First-principles data

r2SCAN gives the 99Ru Mössbauer spectrum of orthorhombic GaNi6Ru [Fmmm] a ruthenium isomer shift referenced to metallic ruthenium of -0.15 mm/s, a Ru quadrupole coupling constant of 0.20 mm/s, a principal component of the electric field gradient at the ruthenium site of 2.55 ×10²¹ V/m² and a (Vxx − Vyy)/Vzz at the Ru site of 0.61.
r2SCAN predicts that the 99Ru Mössbauer spectrum of V2RuIr5 [Pbam] has a ruthenium isomer shift referenced to metallic ruthenium of -0.05 mm/s, a Ru quadrupole coupling constant of -0.14 mm/s, a principal component of the electric field gradient at the ruthenium site of -1.83 ×10²¹ V/m² and a (Vxx − Vyy)/Vzz at the Ru site of 0.22.
r2SCAN gives the 99Ru Mössbauer spectrum of triclinic Co2Ir5Ru2 [P-1] a ruthenium isomer shift referenced to metallic ruthenium of -0.08 mm/s, a Ru quadrupole coupling constant of 0.13 mm/s, a principal component of the electric field gradient at the ruthenium site of 1.68 ×10²¹ V/m² and a (Vxx − Vyy)/Vzz at the Ru site of 0.04.
r2SCAN predicts that the 99Ru Mössbauer spectrum of Ca3La2Ru2 [C2/m] has a ruthenium isomer shift referenced to metallic ruthenium of -0.02 mm/s, a Ru quadrupole coupling constant of -0.56 mm/s, a principal component of the electric field gradient at the ruthenium site of -7.24 ×10²¹ V/m² and a (Vxx − Vyy)/Vzz at the Ru site of 0.71.